When Cu3NaTe2 [#166] is calculated with r²SCAN, the mean Bader basin volume V_Bader of Na is 10.0 Å3, the mean Bader basin volume V_Bader of Cu is 12.8 Å3 and the mean Bader basin volume V_Bader of Te is 37.6 Å3.
We ran r²SCAN on Rh2NiSe2 [#72] and found that its mean Bader basin volume V_Bader of Ni is 10.6 Å3, its mean Bader basin volume V_Bader of Rh is 15.4 Å3 and its mean Bader basin volume V_Bader of Se is 17.0 Å3.
When Na3K5I8 [#166] is calculated with r2SCAN+rVV10, the mean Bader basin volume V_Bader of K is 22.3 Å3, the mean Bader basin volume V_Bader of Na is 10.8 Å3 and the mean Bader basin volume V_Bader of I is 60.1 Å3.
We ran r²SCAN on GaPtNi [#194] and found that its mean Bader basin volume V_Bader of Ni is 11.1 Å3, its mean Bader basin volume V_Bader of Pt is 17.6 Å3 and its mean Bader basin volume V_Bader of Ga is 10.8 Å3.